the reaction CH3CH(C)NCHCNC* → CH3CH(C)NCHC* + CN* on Ni(111) | RPBE//rev-vdW-DF2 (remark: not checked against measurements) | energy of reaction with all species adsorbed separately -0.54 eV
Ge-I, Fe in an interstitial position (Fe_{i}), growth conditions chosen to minimise the dopant's formation energy, Fe chemical potential -0.11 eV referenced to the element | r2SCAN with HSE06 band edges (remark: an unsure finite-size correction; a lower state may be missing; the defect may not keep this charge in a larger cell; not checked against measurements) | formation energy at the VBM for charge state +3 3.25 eV | formation energy at the VBM for charge state +2 2.60 eV
amorphous oxide with a metal composition of In:Ga:Zn = 1:1:4, O atom (bonded to 2 Ga and 2 Zn; to 2 Ga and 1 Zn without the defect; 3.94 Å from the defect) at interstitial H (charge -1; as H on metal; nearest metals Zn at 1.6 Å, Zn at 1.9 Å, Zn at 2.6 Å, Zn at 2.8 Å and Zn at 2.9 Å) | r2SCAN (remark: not checked against measurements; a learned potential made the glass; usually not the lowest form at this charge; includes a lasting rearrangement of the glass; without the cell's charged background, about 0.2 eV higher per unit of positive charge; with the core hole its sign may differ) | initial-state O 1s binding energy relative to the average for oxygen in the defect-free film 0.04 eV | O 1s binding energy shift in the initial-state approximation, relative to the same atom without the defect -0.02 eV
aluminum-doped HfO2/SiO2 on (001) silicon, O atom (bonded to 2 Si at 1.62 to 1.65 Å with an angle of 140°; 3.3 Å from the defect's centre; 1.0 Å into the amorphous SiO2 from the Si/SiO2 interface at the channel's lower face) at a Si dangling bond (backed by three Si) (charge 0; spin moment 1 μB; 0.7 Å into the Si from the Si/SiO2 interface at the channel's lower face) in a stack | HSE06 ΔSCF (remark: atoms' shifts narrowly missed their lab check; one small model of the interface; the mean of any spin-split line) | EB(O 1s) − mean EB(O 1s, interior of defect-free a-SiO2 on the upper channel face) -0.63 eV